First-principles data

We ran r2SCAN on tetragonal K2 Mg1 Sn1 Te4 [I-42m] and found that its shear elastic modulus is 11 GPa and its Young's modulus is 29 GPa.
We ran r2SCAN on InGeSe [R-3m] and found that its heat of formation is -0.4 eV atom⁻¹.